{"compound": "ZrSeS on Mo0.5W0.5S2", "method": "HSE06 with r2SCAN's spin-orbit shift", "theoretical bandgap of Mo₀.₅W₀.₅S₂ [eV]": 2.05, "theoretical bandgap of ZrSeS [eV]": 1.38}
{"compound": "monolayer InOCl stacked on monolayer MgAl₂S₄", "method": "HSE06 with r2SCAN's spin-orbit shift", "theoretical bandgap of MgAl₂S₄ [eV]": 3.02, "theoretical bandgap of InOCl [eV]": 4.25}
{"compound": "monolayer WSSe stacked on monolayer PtSeS", "method": "HSE06 with r2SCAN's spin-orbit shift", "theoretical bandgap of PtSeS [eV]": 2.11, "theoretical bandgap of WSSe [eV]": 1.90}
{"compound": "monolayer phosphorene stacked on monolayer GaTe", "method": "HSE06 with r2SCAN's spin-orbit shift", "theoretical bandgap of GaTe [eV]": 2.11, "theoretical bandgap of phosphorene [eV]": 1.55}
{"compound": "monolayer YOI stacked on monolayer ZrNCl", "method": "HSE06 with r2SCAN's spin-orbit shift", "theoretical bandgap of ZrNCl [eV]": 2.88, "theoretical bandgap of YOI [eV]": 4.44}
{"compound": "monolayer phosphorene stacked on monolayer PbI₂", "method": "HSE06 with r2SCAN's spin-orbit shift", "theoretical bandgap of PbI₂ [eV]": 2.54, "theoretical bandgap of phosphorene [eV]": 1.55}
{"compound": "monolayer MoₓW₁₋ₓTe₂ (x = 0.5) stacked on monolayer WSTe", "method": "HSE06 with r2SCAN's spin-orbit shift", "theoretical bandgap of WSTe [eV]": 1.65, "theoretical bandgap of Mo₀.₅W₀.₅Te₂ [eV]": 1.29}
{"compound": "monolayer PbFI stacked on monolayer WSe₂", "method": "HSE06 with r2SCAN's spin-orbit shift", "theoretical bandgap of WSe₂ [eV]": 1.72, "theoretical bandgap of PbFI [eV]": 2.77}